Formula & Symmetry & Theory & Remark & Formation enthalpy [eV atom⁻¹] & measured \\
\hline
tetragonal HfO2 & - & revPBE & doubtful: it includes the strain energy of another functional's geometry & -3.30 & HfO2 (monoclinic, P21/c): formation enthalpy = -3.9547 eV/atom (298 K) \\
LiInTe2 & P3m1 & PET-MAD-S 1.6 (machine-learned potential) & - & -0.73 & - \\